NbAu (Cmme); r2SCAN; E_f: -0.14 eV atom⁻¹
CaZn2P2 (#164); r2SCAN+rVV10; E_f: -0.84 eV atom⁻¹
TaNb2B4 (#71); PBEsol; E_f: -0.83 eV atom⁻¹
ordered Mg0.6Hg0.4Se (#119); r2SCAN+rVV10; E_f: -0.95 eV atom⁻¹